triclinic ZnMo$_{2}$O$_{4}$ (zinc molybdenum oxide) [#1] | r2SCAN+U | m$_{h}$* along a: 9.8 m_0